Calculated properties

Formula	Symmetry	Case	Method	Result
trigonal Mo2SSe2Te	P3m1	P = 8 GPa	PBE+D3(BJ)	change in cell volume -9.932 %
trigonal GeY2Sb2Te7	P3m1	+1.5% (0001) biaxial strain	rev-vdW-DF2	cell parameter a 4.362 Å; c-axis length 23.72 Å; mass per unit volume 5.892 g cm⁻³; ⟨d_NN⟩ 3.023 Å; shortest Y–neighbor distance in the first coordination shell 3.013 Å; maximum first-shell bond length around yttrium 3.163 Å